DFT results

Crystal; Space group; System; Theory; Remark; Result
Cu7AuAl16; Fm-3m; -; phonons alone in r2SCAN, at 300 K; -; mean free path of electrons at 300 K in r2SCAN 18.5 nm
Sb2TeSe2; P-3m1; temperature: 600, bands: hse06, carriers: holes, doping: 19; AMSET without the carriers' screening of phonons (r2SCAN's bands fitted to HSE06's, with spin-orbit coupling); -; "rate at which polar phonons scatter holes in the pure crystal at 600 K 144.1 per ps; Seebeck coefficient with 10¹⁹ holes per cm³ at 600 K by AMSET 398 μV/K"
CaInSi; P3m1; -; r2SCAN; -; volume 25.1 Å³ per atom
MgCu4As2; R-3m; -; r2SCAN; -; "root-mean-square Fermi velocity 6.32 10⁵ m/s; plasma frequency along a 3.68 eV; plasma frequency along b 3.68 eV; plasma frequency along c 3.97 eV"
Gd2CuMnO6; P2_1/m; -; r2SCAN+U; without LO-TO splitting; highest zone-center phonon frequency 668 cm⁻¹
Nb2VO4; Pnnm; -; r2SCAN+U; -; "largest atomic moment 2.16 μB; lead of parallel spins over the best other order -157.6 meV per magnetic atom"
V4W5O25; I4/m; -; a learned potential, harmonic, on a structure that the potential relaxed and DFT didn't; -; "lowest optical phonon at Γ (negative if imaginary) by a learned potential -141 cm⁻¹; lowest phonon among the waves that double the cell (negative if imaginary) by a learned potential -141 cm⁻¹; most imaginary phonon (negative, or 0 if there is none) by a learned potential -141 cm⁻¹; top of the phonon spectrum by a learned potential 1119 cm⁻¹"
Tl2Ni2O7; Fd-3m; (100) surface plane, no spin; r2SCAN+U; may be polar; surface energy 1.56 J/m²